Computed values

With B2GP-PLYP-D3(BJ)//ωB97X-D3(BJ), we obtain for the gas-phase dissociative electron attachment e⁻ + InH2(OEt) → InH2⁻ + OEt (remark: not checked against measurements; a structure keeps a stray imaginary mode) a thermodynamic threshold (T = 0 K) of 2.06 eV.